Calculated properties

Formula  Space group  System  Functional  Result  experiment
UCoAs2  P4/nmm  -  r2SCAN  density 10.23 g/cm³; energy above the convex hull of competing phases -2 meV/atom; cohesive energy of the solid 4.70 eV atom⁻¹; electronic DOS g(EF) 0.56 per eV per atom  -
Au1 Mg3 Sr4  P4/mmm, No. 123  -  r2SCAN  density 3.77 g/cm³; energy above the convex hull of competing phases 73 meV/atom; cohesive energy of the solid 2.18 eV atom⁻¹; electronic DOS g(EF) 0.80 per eV per atom  -
O56 P16 V1 Zr7  P-1, No. 2  -  PBE0  density 2.95 g/cm³; energy above the convex hull of competing phases 12 meV/atom  -
Fe31Pd32Sb  I4/mmm  -  r2SCAN  density 9.86 g/cm³; energy above the convex hull of competing phases 19 meV/atom; cohesive energy of the solid 4.47 eV atom⁻¹; electronic DOS g(EF) 0.56 per eV per atom  -
Mn1 O4 V1  C2/c, No. 15  -  r2SCAN  density 3.90 g/cm³; energy above the convex hull of competing phases 8 meV/atom; cohesive energy of the solid 5.55 eV atom⁻¹  -
C1 In1 Ta2  P6_3/mmc, No. 194  -  r2SCAN  density 13.07 g/cm³; cohesive energy of the solid 6.95 eV atom⁻¹; electronic DOS g(EF) 0.398 per eV per atom  -
Ca1 Ni4 O8  R-3m, No. 166  -  r2SCAN+U+rVV10  density 4.37 g/cm³; energy above the convex hull of competing phases 46 meV/atom  -
Ag2 Al1 Li1  Fm-3m, No. 225  -  r2SCAN+rVV10  density 6.77 g/cm³; energy above the convex hull of competing phases -30 meV/atom; cohesive energy of the solid 3.13 eV atom⁻¹; electronic DOS g(EF) 0.26 per eV per atom  -
RbScO2  R-3m  -  r2SCAN  density 4.60 g/cm³; energy above the convex hull of competing phases -24 meV/atom; cohesive energy of the solid 5.55 eV atom⁻¹  -
Ge1 O1 Sm1  R-3m, No. 166  -  r2SCAN  density 7.09 g/cm³; energy above the convex hull of competing phases -5 meV/atom  -
Ac4 Ge1 Te3  Cmmm, No. 65  -  LDA  density 8.11 g/cm³; energy above the convex hull of competing phases 4 meV/atom; electronic DOS g(EF) 0.40 per eV per atom  -
Mg2Nb2O7  P21/c  -  r2SCAN  density 4.12 g/cm³; energy above the convex hull of competing phases 78 meV/atom; cohesive energy of the solid 6.21 eV atom⁻¹  -
Ga1 O6 Sb1 Sr2  C2/m, No. 12  -  r2SCAN+rVV10  density 6.33 g/cm³; energy above the convex hull of competing phases -35 meV/atom; cohesive energy of the solid 5.20 eV atom⁻¹  Ga1 O6 Sb1 Sr2 (tetragonal, I4/m): density = 6.22 g/cm³
Au3 Ca7  Pbca, No. 61  -  r2SCAN  density 4.63 g/cm³; energy above the convex hull of competing phases 0 meV/atom; cohesive energy of the solid 3.08 eV atom⁻¹; electronic DOS g(EF) 0.64 per eV per atom  -
CaPdPb  P-62m  -  r2SCAN  density 8.43 g/cm³; energy above the convex hull of competing phases 6 meV/atom; cohesive energy of the solid 3.69 eV atom⁻¹; electronic DOS g(EF) 0.48 per eV per atom  -
double perovskite Ba2MgMoO6  -  -  r2SCAN  density 6.14 g/cm³; energy above the convex hull of competing phases -38 meV/atom; cohesive energy of the solid 5.74 eV atom⁻¹  -
Pd1 Pt3  I4/mmm, No. 139  -  r2SCAN  density 18.89 g/cm³; energy above the convex hull of competing phases -1 meV/atom; cohesive energy of the solid 5.29 eV atom⁻¹; electronic DOS g(EF) 1.39 per eV per atom  -
LiNO3 (lithium nitrate)  R-3c, No. 167  -  r2SCAN  density 2.42 g/cm³; energy above the convex hull of competing phases -268 meV/atom; cohesive energy of the solid 4.01 eV atom⁻¹  density = 2.38 g/cm³ (hexagonal)
Ce1 Mg2 Rh3  P-3m1, No. 164  -  r2SCAN  density 8.20 g/cm³; energy above the convex hull of competing phases -7 meV/atom; cohesive energy of the solid 4.62 eV atom⁻¹; electronic DOS g(EF) 0.34 per eV per atom  -
La3Ag3Bi4  I-43d  -  r2SCAN  density 9.26 g/cm³; energy above the convex hull of competing phases 45 meV/atom; cohesive energy of the solid 3.71 eV atom⁻¹  -
Pt2 Si1 U1  Pnma, No. 62  -  r2SCAN  density 15.11 g/cm³; energy above the convex hull of competing phases 38 meV/atom; cohesive energy of the solid 6.31 eV atom⁻¹; electronic DOS g(EF) 0.56 per eV per atom  -
Ta5W3  Pmmm  no spin  r2SCAN  density 17.68 g/cm³; cohesive energy of the solid 8.03 eV atom⁻¹; electronic DOS g(EF) 0.854 per eV per atom  -
Ag5 Mg2 Sn1  P4/mmm, No. 123  -  r2SCAN+rVV10  density 8.13 g/cm³; energy above the convex hull of competing phases 11 meV/atom; cohesive energy of the solid 2.98 eV atom⁻¹; electronic DOS g(EF) 0.26 per eV per atom  -
Ag1 Al1 Se4 Zn2  I-42m, No. 121  -  r2SCAN+rVV10  density 5.17 g/cm³; energy above the convex hull of competing phases 10 meV/atom; cohesive energy of the solid 3.40 eV atom⁻¹  -
TaO  Pm-3m  -  PBEsol  density 13.33 g/cm³; energy above the convex hull of competing phases -11 meV/atom; electronic DOS g(EF) 0.31 per eV per atom  -
As32 Be15 Si16 Zn1  I-4, No. 82  -  r2SCANh  density 4.16 g/cm³; energy above the convex hull of competing phases 3 meV/atom  -
β-BiFeO3  Pnma  -  r2SCAN+U  density 8.64 g/cm³  BiFeO3 (R3c): density = 8.37 g/cm³
scheelite-type lead tungstate  I4_1/a, No. 88  -  r2SCAN+rVV10  density 8.52 g/cm³; energy above the convex hull of competing phases -74 meV/atom; cohesive energy of the solid 5.92 eV atom⁻¹  density = 8.28 g/cm³ (tetragonal)
Ni3Sn  Pmmn  -  r2SCAN  density 9.72 g/cm³; energy above the convex hull of competing phases 13 meV/atom; electronic DOS g(EF) 0.57 per eV per atom  -
SrZnBi2  I4/mmm  -  r2SCAN+rVV10  density 8.10 g/cm³; energy above the convex hull of competing phases 18 meV/atom; cohesive energy of the solid 2.72 eV atom⁻¹; electronic DOS g(EF) 0.16 per eV per atom  -
Cr1 Li24 Nb7 O28  P1, No. 1  -  r2SCAN  density 3.75 g/cm³; energy above the convex hull of competing phases 67 meV/atom; cohesive energy of the solid 5.19 eV atom⁻¹  -
Ge1 Hf1 Pt2  Cmcm, No. 63  -  r2SCAN  density 15.99 g/cm³; energy above the convex hull of competing phases 100 meV/atom; cohesive energy of the solid 6.30 eV atom⁻¹; electronic DOS g(EF) 0.42 per eV per atom  -